DFT results

According to r2SCAN+rVV10, Ca3CrS4 (Cmce) has a calculated direct gap Eg^dir of 1.35 eV.
According to r2SCANh, BPS3 (R3) has a calculated direct gap Eg^dir of 3.90 eV and a density of 2.26 g cm⁻³.
According to HSEsol, NaAgBrCl (P-6m2) has a calculated direct gap Eg^dir of 3.07 eV, a density of 3.75 g cm⁻³ and an energy relative to competing phases of 50 meV atom⁻¹.
At the HSE06 hybrid DFT level, LiAg2IrF6 (R-3) shows a calculated direct gap Eg^dir of 3.18 eV.
At the r2SCAN+D4 level, As4O4F12 (P-1) shows a calculated direct gap Eg^dir of 4.70 eV.
At the r2SCAN meta-GGA level, Ba3Hf2SnO9 (P-3m1) shows a calculated direct gap Eg^dir of 5.13 eV.
At the r2SCAN meta-GGA level, NaLa2RhO6 (P21/c) shows a calculated direct gap Eg^dir of 0.12 eV.
At the HSEsol level, Zn2PI (I-42d) shows a calculated direct gap Eg^dir of 2.77 eV, a calculated Eg (with SOC) of 2.61 eV, a density of 4.76 g cm⁻³ and an energy relative to competing phases of -4 meV atom⁻¹.
At the HSE06 hybrid DFT level, Rb2In3 (I4/mmm) shows a calculated direct gap Eg^dir of 0.54 eV.
At the r2SCANh level, HfTaO4 (C2/m) shows a calculated direct gap Eg^dir of 1.46 eV, a density of 9.71 g cm⁻³ and an energy relative to competing phases of 86 meV atom⁻¹.
According to HSE06 hybrid DFT, CsGeI3 (R3m) has a calculated direct gap Eg^dir of 1.41 eV. Measurements on CsGeI3 (R3m) find a band gap of 1.6 eV.
At the HSE06 hybrid DFT level, chalcopyrite LiAlTe2 shows a calculated direct gap Eg^dir of 3.12 eV, a density of 4.01 g cm⁻³ and an energy relative to competing phases of -68 meV atom⁻¹.
At the HSE06 hybrid DFT level, CsRb2Au3Te3 (R-3c) shows a calculated direct gap Eg^dir of 2.47 eV.
According to HSE06 hybrid DFT, NaAs2F7 (Pnnm) has a calculated direct gap Eg^dir of 6.65 eV.
According to HSE06 hybrid DFT, Al2CrSe4 (C2/m) has a calculated direct gap Eg^dir of 1.05 eV.
At the r2SCAN+rVV10 level, RbV2HSe2 (P4/mmm) shows a calculated direct gap Eg^dir of 0.77 eV.
At the HSE06 hybrid DFT level, BaZnOTe (Cmcm) shows a calculated direct gap Eg^dir of 2.50 eV, a density of 6.07 g cm⁻³ and an energy relative to competing phases of 108 meV atom⁻¹.
According to r2SCAN0, Cs2LiLaF6 (Fm-3m) has a calculated direct gap Eg^dir of 10.79 eV, a density of 4.88 g cm⁻³ and an energy relative to competing phases of 77 meV atom⁻¹.
According to GGA-PBE, LuHfTaO6 (C2/c) has a calculated direct gap Eg^dir of 2.97 eV.
According to r2SCANh, LiAgNiF6 (P42nm) has a calculated direct gap Eg^dir of 1.65 eV and a density of 4.64 g cm⁻³.
At the HSE06 hybrid DFT level, GaAsO4 (C2221) shows a calculated direct gap Eg^dir of 5.40 eV.
At the r2SCAN meta-GGA level, CsMnF4 (P4/mbm) shows a calculated direct gap Eg^dir of 1.53 eV.
At the HSE06 hybrid DFT level, K4Au(N3)2Cl (P-3m1) shows a calculated direct gap Eg^dir of 3.10 eV.
According to r2SCAN+rVV10, Eu3HSCl5 (Cm) has a calculated direct gap Eg^dir of 1.02 eV.